Simulation summary

## Pd₃Ca₂Si (space group R3̄m)
MS1 results
remark: doubtful: it includes the strain energy of another functional's geometry
ΔHf: -0.77 eV atom⁻¹